Simulation summary

Compound  Space group  System  Theory  Remark  Result
La2PdZnSb2O2  P-4m2, no. 115  -  MS-PBEl  -  D(E) averaged from about 0.2 eV below to about 0.2 eV above E_F 0.253 states/eV per atom
Sc2Cu2GeSiSb2  P-4m2, no. 115  -  HSE06  -  D(E) averaged from about 0.2 eV below to about 0.2 eV above E_F 0.384 states/eV per atom; VRH shear modulus G 42.29 GPa; E_Hill 108.8 GPa; single-crystal elastic constant C11 140.4 GPa; single-crystal elastic constant C12 73.48 GPa; single-crystal elastic constant C13 64.17 GPa
Pt2ZnIn2  P-3m1, no. 164  under 8 GPa pressure  HSE06  -  D(E) averaged from about 0.2 eV below to about 0.2 eV above E_F 0.236 states/eV per atom; VRH shear modulus G 59.27 GPa; E_Hill 159.3 GPa; single-crystal elastic constant C11 226.6 GPa; single-crystal elastic constant C12 138.9 GPa; single-crystal elastic constant C13 125.4 GPa
Ag2Cd3Sn  C2/m  -  PBEsol  -  D(E) averaged from about 0.2 eV below to about 0.2 eV above E_F 0.316 states/eV per atom
V3W2Al  P4/mmm  -  PBEsol  -  D(E) averaged from about 0.2 eV below to about 0.2 eV above E_F 0.751 states/eV per atom; VRH shear modulus G 87.25 GPa; E_Hill 230.0 GPa; single-crystal elastic constant C11 358.3 GPa; single-crystal elastic constant C12 158.3 GPa; single-crystal elastic constant C13 136.9 GPa
Ag2Cu4Al  Imm2, no. 44  -  PBEsol  -  D(E) averaged from about 0.2 eV below to about 0.2 eV above E_F 0.280 states/eV per atom
HfTi5Ga4  P4/m, no. 83  lattice parameters set to HfTi5Si4 values  PBEsol  -  D(E) averaged from about 0.2 eV below to about 0.2 eV above E_F 1.193 states/eV per atom
TaAg  P4/mmm, no. 123  -  r2SCAN+SOC  -  D(E) averaged from about 0.2 eV below to about 0.2 eV above E_F 0.837 states/eV per atom
Sn4AlC2Se  P-6m2, no. 187  -  LDA  -  D(E) averaged from about 0.2 eV below to about 0.2 eV above E_F 0.319 states/eV per atom
RuPd3  Pm-3m, no. 221  lattice parameters set to FePd3 values  r²SCAN  -  D(E) averaged from about 0.2 eV below to about 0.2 eV above E_F 1.448 states/eV per atom
Ti2SnS3Se3  P3m1, no. 156  [1-100] axis strained uniaxially by -1.5%  rev-vdW-DF2  -  D(E) averaged from about 0.2 eV below to about 0.2 eV above E_F 0.202 states/eV per atom; E_strain 1.824 meV per atom; stress along the uniaxial loading direction (positive for tension) -1.666 GPa
hcp indium  P6_3/mmc, no. 194  -  PBEsol  -  D(E) averaged from about 0.2 eV below to about 0.2 eV above E_F 0.476 states/eV per atom; average v_F 13.32 10⁵ m/s
Zn3Al4Ga  R-3m  +1.2% shear strain between [1-100] and [11-20]  vdW-DF3-opt2  -  D(E) averaged from about 0.2 eV below to about 0.2 eV above E_F 0.344 states/eV per atom
Zr4PbCdC2  P-6m2, no. 187  lattice parameters set to Zr4GeCdC2 values  r²SCAN  -  D(E) averaged from about 0.2 eV below to about 0.2 eV above E_F 0.459 states/eV per atom
Ta2MoSe2Te4  P3m1, no. 156  -  r²SCAN  -  D(E) averaged from about 0.2 eV below to about 0.2 eV above E_F 0.668 states/eV per atom
Ti5Ge2Si3  P2/m, no. 10  under 4.5 GPa pressure  LDA  doubtful  D(E) averaged from about 0.2 eV below to about 0.2 eV above E_F 0.555 states/eV per atom